- As<sub>2</sub>Se<sub>3</sub> [C2/m, #12], vanadium substituting for As (3-fold site), substituted fraction x = 1/12: PBEsol+SOC net spin moment of the cell 2.001 μB, largest spin moment on one atom 1.859 μB, largest orbital moment on one atom, in size 0.031 μB
- Sn5S4Se6 [P3m1], Sb substituting for Sn (site 4 of 5), 1 in 15: rVV10 (remark: doubtful) net spin moment of the cell 0.233 μB, largest spin moment on one atom 0.025 μB
- Bi<sub>2</sub>Sb<sub>2</sub>Se<sub>3</sub>Te<sub>3</sub>, neutral antisite Bi on the Te sublattice (BiTe) (3-fold site) in a sheet, 20-atom supercell: LDA (remark: doubtful: the moment doesn't fit the electron count, so bands are partly filled on this k-mesh) net spin moment of the cell 0.846 μB, largest spin moment on one atom 0.241 μB
- SrSnSeTe [Pmm2], neutral Sn-on-Te antisite, 32-atom cell: PBEsol (remark: doubtful: the moment doesn't fit the electron count, so bands are partly filled on this k-mesh) net spin moment of the cell 1 μB, largest spin moment on one atom 0.368 μB
- Cu3Au-type PtCu<sub>3</sub>, Er substituting for Pt (ErPt), substituted fraction x = 1/8: PBEsol net spin moment of the cell 2.699 μB, largest spin moment on one atom 2.604 μB
- hexagonal delafossite ScCuO<sub>2</sub>, P substituting for O (PO), substituted fraction x = 1/16: r2SCAN net spin moment of the cell 1 μB, largest spin moment on one atom 0.216 μB
- CsRb<sub>3</sub>Zn<sub>2</sub>Sn<sub>2</sub> [Pm, #6], Al substituting for Zn (AlZn), substituted fraction x = 1/8: vdW-DF2 (remark: doubtful: the moment doesn't fit the electron count, so bands are partly filled on this k-mesh) net spin moment of the cell 0.750 μB, largest spin moment on one atom 0.040 μB
- ordered MoS<sub>1.5</sub>Se<sub>0.5</sub> [P-6m2, #187], neutral Mo interstitial (Mo<sub>i</sub>), 36-atom supercell: rVV10 (remark: doubtful: the moment doesn't fit the electron count, so bands are partly filled on this k-mesh) net spin moment of the cell 1.521 μB, largest spin moment on one atom 1.259 μB
- TaWReS6, Cl substituting for S (next to 1 Re and 2 W) in a sheet, 1 in 30: r2SCAN net spin moment of the cell 1 μB, largest spin moment on one atom 0.611 μB
- In3Al5N8 [Cm], neutral In vacancy (site 3 of 3), 48-atom cell: optB88-vdW net spin moment of the cell 3 μB, largest spin moment on one atom 0.588 μB
- ScSeCl, neutral vacancy on the Se sublattice (VSe) in a sheet, 36-atom supercell: HSE12 (remark: doubtful) net spin moment of the cell 2 μB
- Hg3S2F2 [I213], neutral F interstitial, 28-atom cell: PBEsol net spin moment of the cell 1 μB, largest spin moment on one atom 0.317 μB
- Ga<sub>4</sub>Al<sub>3</sub>N<sub>3</sub>P<sub>4</sub> [Cm, #8], neutral vacancy on the N sublattice (VN) (next to 1 Al and 3 Ga), 42-atom supercell: BEEF-vdW (remark: doubtful) net spin moment of the cell 0.111 μB, largest spin moment on one atom 0.013 μB
- AgCuAsO4 [I-4], neutral Ag-on-Cu antisite, 28-atom cell: r2SCAN (remark: doubtful) net spin moment of the cell 2 μB
- CeNiAs [P-6m2], Sb substituting for As, 1 in 8: PBEsol+SOC net spin moment of the cell 4.368 μB, largest spin moment on one atom 0.446 μB, largest orbital moment on one atom, in size 0.265 μB
- FrAg<sub>3</sub>S<sub>2</sub> [P-3m1, #164], neutral Ag interstitial (Ag<sub>i</sub>), 36-atom supercell: r²SCAN+D4 (remark: doubtful: the moment doesn't fit the electron count, so bands are partly filled on this k-mesh) net spin moment of the cell 0.744 μB, largest spin moment on one atom 0.163 μB